{"formula": "W3MoS5Se3", "sg": "Pm", "xc": "GW (G0W0@PBE)", "calculated E_g^dir [eV]": 1.720}
{"formula": "CdZn7S6Te2", "sg": "P3m1", "xc": "HSE06@PBE", "calculated E_g^dir [eV]": 0.967}
{"formula": "Ba2ZrTiO6", "sg": "Amm2", "case": "+1% biaxial strain in the (100) plane", "xc": "HSEsol", "calculated E_g^dir [eV]": 4.756}
{"formula": "Ge6SiO8", "sg": "P63mc", "xc": "HSE06@PBE", "calculated E_g^dir [eV]": 3.615}